Simulation summary

## (101) surface of α-cristobalite SiO₂ with a single-silanol density of 4.9 nm⁻², F atom (in F4H3N2W; bonded to W; accepting an H bond from O; one of 3 alike) of the adsorbed product of the step O-WF5* + N2H4 → O-WF4(NHNH2)* + HF (earlier: WF6 binds at O-H and loses F as HF), surface coverage 0.61 nm⁻²
r2SCAN ΔSCF on r2SCAN+rVV10 geometries results
remark: its lab check passed, but had no case like this; the product may have lower forms
EB(F 1s) (adsorbate-free surface E_vac = 0, calibrated to one experimental line): 690.90 eV

## bare monoclinic HfO2(001), F atom (bonded to 2 Hf of the surface) of reacted BF3 (split into BF2 (on Hf and O) and F (on Hf)), coverage 0.95 per nm²
r2SCAN ΔSCF on r2SCAN+rVV10 geometries results
remark: its lab check passed, but had no case like this; the surface is metastable, as it has a lower form; other products may be lower
EB(F 1s) (adsorbate-free surface E_vac = 0, calibrated to one experimental line): 690.50 eV

## (10-10) surface of AlN with one NH₂ group bound to each outermost aluminum atom and one hydrogen atom to each outermost nitrogen atom, F atom (bonded to Al of the surface; accepting an H bond from N) of reacted WF6 (split into F5H2NW (with NH2 from the slab, on N) and F (on Al)), surface coverage 1.08 nm⁻²
r2SCAN ΔSCF on r2SCAN+rVV10 geometries results
remark: its lab check passed, but had no case like this; other products may be lower
EB(F 1s) (adsorbate-free surface E_vac = 0, calibrated to one experimental line): 689.06 eV

## bare Cu₂O(111) surface, F atom (in C5HF6O2; bonded to C; one of 6 alike) of reacted hexafluoroacetylacetone (enol) (split into C5HF6O2 (on Cu) and H (on O)), surface coverage 0.81 nm⁻²
r2SCAN ΔSCF on r2SCAN+rVV10 geometries results
remark: its lab check passed, but had no case like this; another termination may be more stable; the surface is metastable, as it has a lower form; includes a rearrangement of the slab; other products may be lower; less sure, as electrons probably drifted into a level that the hole pulls down
EB(F 1s) (adsorbate-free surface E_vac = 0, calibrated to one experimental line): 693.02 eV

## all-amorphous HfO₂-on-SiO₂ stack, added F atom (bonded to 2 Hf at 2.13 to 2.17 Å with an angle of 101°; 1.2 Å into the amorphous HfO2 from the interface) at an O vacancy with added F (charge +1; 1.2 Å into the amorphous HfO2 from the interface) in a stack
r2SCAN ΔSCF on HSE06 geometries results
remark: atoms' shifts narrowly missed their lab check; one small model of the interface; includes a wider rearrangement of the stack
F 1s core-level binding energy referenced to the a-HfO₂ VBM (calibrated against one experimental line): 683.87 eV

## hydroxylated monoclinic ZrO₂(-111) surface (4.5 bridging OH/nm²), F atom (in CF; bonded to C) of reacted CF2 (split into CHFO (with OH from the slab, on Zr) and F (on Zr)), surface coverage 0.75 nm⁻²
HSE06 ΔSCF on r2SCAN+rVV10 geometries results
remark: its lab check passed, but had no case like this; other products may be lower; less sure, as electrons probably drifted into a level that the hole pulls down
EB(F 1s) (adsorbate-free surface E_vac = 0, calibrated to one experimental line): 693.57 eV

## bare β-Si₃N₄ (10-10) surface, F atom (bonded to H, and to Si of the surface) of intact adsorbed HF, surface coverage 0.76 nm⁻²
r2SCAN ΔSCF on r2SCAN+rVV10 geometries results
remark: its lab check passed, but had no case like this; at best metastable, as a reacted form is lower; less sure, as electrons probably drifted into a level that the hole pulls down
EB(F 1s) (adsorbate-free surface E_vac = 0, calibrated to one experimental line): 695.91 eV

## Ru(0001), with a quarter layer of O in hcp hollows (2×2), F atom (bonded to C) of intact adsorbed CF, coverage 0.99 per nm²
r2SCAN ΔSCF on r2SCAN+rVV10 geometries results
remark: its lab check passed, but had no case like this; at best metastable, as a reacted form is lower
F 1s BE (vs. EF, one-point calibration to experiment): 685.69 eV